First-principles data

With DFT-PBE, we obtain for PbZrO2Se (space group P4/mmm) (at 3 GPa) a mean electron mass of 0.14 m_e. Calculations on ordered Sn₀.₅Ge₀.₅S (space group Pmc2₁) with PBE+rVV10L yield a mean electron mass of 0.32 m_e. Calculations on PbBi (space group P4/mmm) with LAK yield an energy of formation of 0.1 eV/atom. With PET-OMat-S (machine-learned potential), we obtain for ordered GaAs₀.₈Sb₀.₂ (space group R3m) (+1.2% axial strain in the [0001] direction) an energy relative to the unstrained cell of 1.135 meV/atom and a uniaxial stress, positive in tension of 1.232 GPa. With RPBE, we obtain for RuMnO₄ (space group Cmmm) (remark: doubtful) an energy of formation of -1.3 eV/atom. With DFT-PBE, we obtain for ferroelectric LiNbO₃ (-3% axial strain in the [112̄0] direction) a hole mass (harmonic mean over directions) of 1.853 m_e. With DFT-PBE, we obtain for PtNi2CoAl2 (space group P4mm) a density of states within about 0.2 eV of the Fermi level of 0.839 states/eV per atom, a spin polarisation near the Fermi level of -41.88 %, a largest spin moment on one atom of 1.233 μB, a Drude plasma energy (mean over directions) of 4.286 eV, a Drude plasma energy (in the basal plane) of 4.535 eV and a Drude plasma energy (along c) of 3.739 eV. In the lab, unstrained InGaO3 (β-Ga2O3 type, C2/m) shows a band gap of 3.3 eV (approximate). Calculations on InGaO₃ (space group R3c) (+5.4% [11̄00]/[112̄0] shear strain) with PBE0@PBE yield a calculated band gap of 4.0 eV. With DFT-PBEsol, we obtain for Lu₂CdS₄ (space group Fd3̄m) a bulk modulus of 74 GPa. Calculations on YNi2Si2 (space group I4/mmm) (+1.6% uniaxial strain along [100], other dimensions held) with DFT-PBEsol yield a density of states within about 0.2 eV of the Fermi level of 0.607 states/eV per atom, an energy relative to the unstrained cell of 2.684 meV/atom and a uniaxial stress, positive in tension of 3.943 GPa. With GW (G0W0@PBE), we obtain for Ca3SbN (space group Pm-3m) (+2% uniaxial strain along [110], other dimensions held) a calculated smallest direct gap of 0.817 eV. With LAK, we obtain for Al₄HfTiO₁₀ (space group Amm2) a hole mass (harmonic mean over directions) of 1.081 m_e. Calculations on YLuAl₂O₆ (space group P3̄m1) (biaxially strained by +0.8% in the (101̄0) plane) with mBJ yield a hole mass (harmonic mean over directions) of 1.716 m_e. Calculations on Zr2TiGeO8 (space group Cm) (+1% biaxial strain in the (100) plane) with WC yield a calculated smallest direct gap of 3.546 eV. With SevenNet-l3i5 (machine-learned potential), we obtain for PbGe₂SiO₈ (space group C2) (-0.5% axial strain in the [100] direction) a volume of 16 Å³/atom. Calculations on willemite-II Si₃N₄ (space group I4̄3d) with DFT (LDA) yield a lowest optical phonon at the zone centre (negative if imaginary) of 272.4 cm⁻¹.